First-principles data

1. an O vacancy near the interface of amorphous Al2O3 on ZnO(11-20), 2.3 Å into the amorphous Al2O3 from interface 2, at a site bonded to 3 Al: HISS (remark: one site in one model; not converged with the cell's size; the same calculation in HSE06 missed its lab check) thermodynamic charge transition level ε(+1/0) referenced to the ZnO valence band maximum 3.29 eV